DFT results

Calculations on Au at the Ni position in palladium nickel germanide (PdNiGe) in P4/nmm (1/8 substitution) with HSE06 yield a density of states N(E) averaged over approximately EF ± 0.4 eV of 0.239 states/eV per atom.
With LDA, we obtain for intermetallic Ti3IrPdIn3 in P-6 a density of states N(E) averaged over approximately EF ± 0.4 eV of 0.786 states/eV per atom.
With rVV10, we obtain for Te at the Se position (site 2 of 4) in titanium hafnium tantalum selenide (TiHf2TaSe8) in P2/m (1/16 substitution) a density of states N(E) averaged over approximately EF ± 0.4 eV of 0.392 states/eV per atom.
With r²SCAN, we obtain for niobium oxide (Nb6O) in C2/m a density of states N(E) averaged over approximately EF ± 0.4 eV of 0.655 states/eV per atom.
With HSE06, we obtain for La2ZnN2 in I4/mmm a density of states N(E) averaged over approximately EF ± 0.4 eV of 0.254 states/eV per atom.
With PBEsol, we obtain for Ir substituting for Pt (site 1 of 3) in Fe2Co3Pt5 in P4/mmm (5% Ir) a density of states N(E) averaged over approximately EF ± 0.4 eV of 1.088 states/eV per atom, an electron spin polarization in an energy window around EF of -42.72 %, a net magnetic moment of the simulation cell (spin only) of 52.9 μB and a maximum local spin moment of 2.902 μB.
Calculations on neutral H in an interstitial position in molybdenum ruthenium iridium oxide (MoRuIrO6) in P3m1 (cell size N_atoms = 36) with PBEsol yield a density of states N(E) averaged over approximately EF ± 0.4 eV of 0.301 states/eV per atom, an electron spin polarization in an energy window around EF of -2.75 %, a net magnetic moment of the simulation cell (spin only) of 7.545 μB and a maximum local spin moment of 1.255 μB.
With r²SCAN, we obtain for neutral Ga on the Rh site in intermetallic Ir2RhGa4 in I4/mmm (cell size N_atoms = 28) a density of states N(E) averaged over approximately EF ± 0.4 eV of 0.390 states/eV per atom.
Calculations on Pd substituting for Rh in LiRhGa2 in Fm-3m (1 in 8) with HSE06 yield a density of states N(E) averaged over approximately EF ± 0.4 eV of 0.298 states/eV per atom.
Calculations on bismuth nickel fluoride (BiNiF6) in R-3 with HSE06 yield a density of states N(E) averaged over approximately EF ± 0.4 eV of 0.229 states/eV per atom and a maximum local spin moment of 1.597 μB.
With LDA, we obtain for Ge at the Si position (site 2 of 4) in WSi4C5 in P3m1 (1/16 substitution) a density of states N(E) averaged over approximately EF ± 0.4 eV of 0.203 states/eV per atom.
As measured, Mn3Si (Fm-3m) has an ordered moment of 0.19 μB (D0_3, for Mn, 4.2 K, B/D sites). Calculations on Heusler-type trimanganese silicide with MS0 yield a density of states N(E) averaged over approximately EF ± 0.4 eV of 0.466 states/eV per atom, an electron spin polarization in an energy window around EF of -86.05 % and a maximum local spin moment of 1.062 μB.
With SOGGA, we obtain for La at the U position in cubic Laves phase UIr2 (1/8 substitution) a density of states N(E) averaged over approximately EF ± 0.4 eV of 1.621 states/eV per atom, an electron spin polarization in an energy window around EF of 32.02 % and a maximum local spin moment of 1.206 μB.
Calculations on neutral Zn on the Ru site in intermetallic TiRuRhZn in P4mm (cell size N_atoms = 32) with r2SCAN+D3(BJ) yield a density of states N(E) averaged over approximately EF ± 0.4 eV of 0.396 states/eV per atom.
With SCAN+rVV10, we obtain for intermetallic Ni3CuAl2 in P4/mmm (remark: doubtful: the average over energy may be far from the value at the Fermi level itself, and can even change the other way) a density of states N(E) averaged over approximately EF ± 0.4 eV of 0.424 states/eV per atom.
Calculations on neutral Pd on the Te site in magnesium palladium telluride (MgPd5Te) in P4/mmm (cell size N_atoms = 28) with r2SCAN+SOC yield a density of states N(E) averaged over approximately EF ± 0.4 eV of 0.595 states/eV per atom.
Calculations on magnesium copper oxide (MgCu3O4) in Pm-3m with r2SCAN+D3(BJ) yield a density of states N(E) averaged over approximately EF ± 0.4 eV of 0.529 states/eV per atom.
Calculations on a neutral Ga interstitial in Mg14CrGa in P-6m2 (32-atom cell) with PBEsol yield a density of states N(E) averaged over approximately EF ± 0.4 eV of 0.423 states/eV per atom and an electron spin polarization in an energy window around EF of -7.80 %.
With SOGGA, we obtain for a neutral Ag vacancy defect (site 1 of 2) in intermetallic PdAg2 in Pnma (cell size N_atoms = 36) a density of states N(E) averaged over approximately EF ± 0.4 eV of 0.397 states/eV per atom.
With PBEsol, we obtain for Au at the Si position in iridium silicide (Ir2Si) in Pnma (1/8 substitution) a density of states N(E) averaged over approximately EF ± 0.4 eV of 0.553 states/eV per atom.
Calculations on S at the C position in vanadium carbide (V3C) in Cmcm (1/6 substitution) with rMS-RPBEl yield a density of states N(E) averaged over approximately EF ± 0.4 eV of 0.515 states/eV per atom.
Calculations on Si at the C position in chromium carbide (Cr23C6) in Fm-3m (1/6 substitution) with rMGGAC yield a density of states N(E) averaged over approximately EF ± 0.4 eV of 0.834 states/eV per atom.
Calculations on 1T-niobium diselenide with HSE12 yield a density of states N(E) averaged over approximately EF ± 0.4 eV of 0.435 states/eV per atom.
With PBEsol, we obtain for intermetallic AgIn in P6/mmm a density of states N(E) averaged over approximately EF ± 0.4 eV of 0.355 states/eV per atom.